First-principles data

Within r2SCAN+rVV10, the reaction [C2H5O]* + HfCl4 → Cl* + [C2H5O]HfCl3 at a full inhibitor layer of (3-aminopropyl)triethoxysilane (bound by APTES → SiC7H18NO2* + C2H5O*; 1.3 per nm²) on clean tungsten (110) surface (supercell area of 1.48 nm²) (remark: the reference layer relaxed to a lower form) is found to have a QTAIM charge of the reacting W atom at the transition state of 0.00 e, a QTAIM charge of the reacting O atom at the transition state of -1.20 e, a QTAIM charge of the reacting Hf atom at the transition state of 2.37 e and a QTAIM charge of the reacting Cl atom at the transition state of -0.67 e.